Computed values

- Cu (space group Fm-3m), interstitial B, in the lowest form on its migration path: DFT (r2SCAN) (remark: the same calculation in PBEsol missed its lab check) defect relaxation volume 9.9 Å3
- amorphous SiO2 with 4.1 F atoms/nm², band of the antisymmetric Si-F stretch of F bonded to Si (one mode per cell), 1.5 nm² surface cell: rev-vdW-DF2 (remark: such values missed their lab check in r2SCAN+rVV10; one small patch, and a learned potential made the glass) harmonic vibrational frequency 965 cm⁻¹
- elementary step CH2CH* + * → CH2C* + H* on Mo(111): harmonic transition-state theory on rev-vdW-DF2 (remark: this method missed its lab check on barriers) base-10 logarithm of the forward reaction rate constant in s⁻¹ at 200 °C 11.1, base-10 logarithm of the forward reaction rate constant in s⁻¹ at 300 °C 11.5, base-10 logarithm of the forward reaction rate constant in s⁻¹ at 400 °C 11.8, log₁₀(k_−1/s⁻¹), reverse step, per site with θ = 1 for each reacting adsorbate, T = 300 °C 6.1
- amorphous InGaZnO4 (cooled at 3 K/ps), O atom (bonded to 2 In and 1 Ga at 1.85 to 2.13 Å), defect-free, quenched sample 8: DFT (r2SCAN) (remark: such values missed their lab check; a learned potential made the glass) ¹⁷O QCC (C_Q) 3.18 MHz, ηQ 0.37
- amorphous In-Zn oxide (In:Zn = 1:1), O atom (of a hydroxyl; neighbours Zn at 2.05 Å (which has 4 O), In at 2.11 Å (4 O); H at 0.977 Å; 0.98 Å from the defect) at an O vacancy holding two H (charge +2; as one H on metal and a hydroxyl; the missing O was bonded to 4 In; nearest metals In at 1.9 Å, In at 2.2 Å, In at 2.3 Å, In at 2.3 Å and Zn at 3.5 Å): LAK ΔSCF on r2SCAN geometries (remark: a learned potential made the glass; without the cell's charged background, about 0.2 eV higher per unit of positive charge) O 1s core-level binding energy shift relative to the O average in the defect-free film 2.03 eV
- wurtzite Al0.67Sc0.33N with Y on 16.7% of the cation sites, (0001) film at -3% biaxial strain, one quasi-random Al24Sc16Y8N48 cell: DFT-PBEsol (remark: not checked against measurements) a 3.310 Å, unit-cell parameter c 5.194 Å
- rutile SnO2, Hf_Sn defect, lowest-energy configuration for each charge state: DD-r2SCAN (remark: not checked against measurements) algebraically smallest eigenvalue of Pij, the elastic dipole tensor, in the 0 charge state (positive if the crystal expands) 2.3 eV, P2 (q = 0), elastic dipole tensor eigenvalue with P1 ≤ P2 ≤ P3 (positive for expansion) 3.7 eV, P1 in the 0 charge state (elastic dipole principal values ordered P1 ≥ P2 ≥ P3, positive for dilatation of the crystal) 3.7 eV
- clean ruthenium (0001) surface, reaction Ru(cymene)(chd) → C16H21Ru* + H* (by C-H scission; Ru(cymene)(chd) = (1,3-cyclohexadiene)(p-cymene)ruthenium) at a full inhibitor layer of butanethiol (bound by BuSH → C4H9S* + ½ H2; 5.7 per nm²), surface cell area 1.57 nm²: rev-vdW-DF2//r2SCAN+rVV10 (remark: not checked against measurements; from a constrained structure, not a true saddle) transition-state energy relative to the separated reactants 6.53 eV, activation barrier relative to the adsorbed state 7.12 eV, ΔETS, inhibited minus uninhibited surface, each at its best site 8.36 eV
- bare Ir(111) substrate, ordered monolayer of the carboxylic acid C19H38O2 (R-COOH → RCOO* + ½ H2, R = octadecyl), coverage 3.93 molecules nm⁻², 1 per surface cell: rev-vdW-DF2 (remark: not checked against measurements) φ (uncoated substrate) 5.78 eV
- intermediate in the aqueous cleavage of the Ge-Ge bond of GeH2(GeH3)-GeH3 (a cluster model of germanium) by H3PO4, 3 further explicit waters, etchant at 1 mol/L, direct path with no adduct; at this point: with the bond broken and a new group on the center: ωB97M-V/SMD//B3LYP-D4 IAO charge on the central Ge atom 0.69 e, net atomic charge of the leaving Ge from IAO population analysis -0.30 e, WBI of the newly formed Ge–O bond 0.61
- Si(100)-(2×1), with one OH and one H on each dimer, and every OH on the same side of the row, C atom (in a molecule with no bond to the surface; bonded to H, O and 2 C) of intact adsorbed iPrOH, coverage 0.85 per nm²: r2SCAN ΔSCF on r2SCAN+rVV10 geometries EB(C 1s) (adsorbate-free surface E_vac = 0, calibrated to one experimental line) 290.94 eV
- entrance-channel complex of the gas-phase CuI + SiH2Cl2 → CuCl + SiH2ClI exchange reaction, spin singlet: ωB97M-V//ωB97X-D3(BJ) (remark: not checked against measurements) ΔH(298 K) relative to separated reactants -71.8 kJ/mol
- non-crystalline Ga-Zn oxide of metal composition Ga:Zn = 5:1, Ga atom (bonded to 4 O at 1.84 to 1.88 Å), defect-free quenched configuration #2: HSE06 on r2SCAN geometries (remark: such values missed their lab check; a learned potential made the glass; the sign means little, as η is near 1) ⁷¹Ga quadrupole coupling C_Q (eQV_zz/h) 14.5 MHz
- bulk SiGe (F-43m) in which 0.926% of the silicon sites are occupied by nitrogen (impurity density 2.2×10²⁰ cm⁻³), atomically ordered alloy, neutral dopants on a regular lattice, r2SCAN cell of the dopant-free crystal, SOC off: LAK on r2SCAN geometries (remark: not checked against measurements) calculated average position of the spin-majority impurity-derived gap band with respect to the valence band top 0.51 eV, calculated E_min − E_VBM for the majority-spin impurity band in the gap 0.36 eV, calculated top of the spin-up (majority) in-gap impurity band, referenced to the valence band top 0.55 eV, occupancy of the majority-spin in-gap impurity band 99 %, N site-projected character of the majority-spin impurity band (IB) within the bandgap 13 %, in-gap IB weight on the NN atoms of N (majority spin, ↑) 38 %
- NiSi (nickel silicide) (space group Pnma), F_Si defect: DFT-PBEsol (remark: not checked against measurements) defect formation energy relative to the lowest-energy F site at the Ni-rich limit where a native defect becomes spontaneous 0.00 eV, defect formation energy relative to the lowest-energy F site at the Si-rich limit where a native defect becomes spontaneous 2.33 eV, ΔEf relative to the most stable F site (midpoint chemical potentials) 0.26 eV
- free-standing α-Al2O3(10-10) thin film (corundum, R-3c, 12 cation layers), planes indexed using lattice constants 4.8, 4.8, 13.0 Å, after adsorption of 3 HF on each face of the 62 Å² cell: r2SCAN+rVV10 (remark: not checked against measurements) ⟨M–O⟩ bond length of 3-coordinated surface O atoms 1.82 Å, mean Bader charge of 3-coordinate oxygen at the surface -1.64 e, ⟨M–OH⟩ bond length for surface OH shared by 2 metal centers 1.88 Å, Bader group charge averaged over surface OH species with 2-fold cation coordination -0.83 e, ⟨M–OH⟩ bond length for surface OH shared by 3 metal centers 1.99 Å, Bader group charge averaged over surface OH species with 3-fold cation coordination -0.84 e
- Ge (space group Fd-3m), glide on (111) with slip vector 1/2[1-10], shuffle set, p = 10×10²⁰ cm⁻³: DFT (r2SCAN) (remark: not checked against measurements) unstable stacking fault energy γ_usf with in-plane relaxation also allowed 1449 mJ/m², fractional slip displacement at the energy maximum, with lateral as well as normal relaxation 0.5
- a free-standing (201) film of 3 cation layers cut from antipolar orthorhombic (Pbca) HfO2, indexed on a 10.0 × 5.2 × 5.0 Å cell, bare: r2SCAN+rVV10 (remark: not checked against measurements; the film left that phase as it relaxed, and what it became depends on the search) effective coordination number (ECN) in cation layer 1 from the surface, top and bottom averaged 4.9, effective coordination number (ECN) in cation layer 2 from the surface, top and bottom averaged 6.3
- the gas-phase dissociative ionization e⁻ + TiCl2I → TiClI⁺ + Cl + 2 e⁻: ωB97M-V//ωB97X-D3(BJ) (remark: not checked against measurements) thermodynamic threshold energy at 0 K 12.38 eV
- HCOOH adsorbed on β-Si3N4(0001) with 6.0 F and 6.0 NH per nm², coverage 0.67 per nm², intact: r2SCAN+rVV10 Bader net charge on the adsorbed molecule or its fragments 0.02 e, change in vacuum level on adsorption -0.27 eV
- the aqueous equilibrium [In(H2O)6]³⁺ + H2NSO3⁻ ⇌ [In(H2NSO3)(H2O)5]²⁺ + H2O, ligand, in any protonation state: sulfamate: ωB97M-V/C-PCM//B3LYP-D4 with no outer waters (remark: the same calculation in ωB97M-V/SMD missed its lab check) log10 of the stability constant at 25 °C 9.1
- wurtzite-type AlN with zinc substituted on 16.7% and zirconium on 16.7% of the cation sites, (0001) layer biaxially strained by +2%, one quasi-random Al32Zn8Zr8N48 structure, one polar domain: DFT (LDA) (remark: not checked against measurements) C11 293 GPa, C12 133 GPa, C13 124 GPa, C33 213 GPa, C44 99 GPa
- reaction N(CH3)2* → CH3NCH2* + H* on Si-terminated tetragonal MoSi2(112) precovered with 1.6 N(CH3)2 per nm², supercell area of 1.24 nm²: RPBE//rev-vdW-DF2 ETS − EIS, with the adsorbed reactant as initial state 1.22 eV, reverse activation barrier from the separately adsorbed products 0.86 eV, transition-state destabilisation relative to the clean surface, both energies referenced to the gas (positive = less stable) 0.26 eV
- bare W(110) substrate, ordered monolayer of the phosphonic acid C12H24F3O3P (R-PO(OH)2 → RPO3H* + ½ H2, R = 12,12,12-trifluorododecyl), coverage 4.04 molecules nm⁻², 2 per surface cell: r2SCAN+rVV10 on rev-vdW-DF2 geometries (remark: not checked against measurements) reaction energy per molecule relative to the uncoated surface and gas-phase molecules (negative = favorable) -3.89 eV, φ (uncoated substrate) 5.02 eV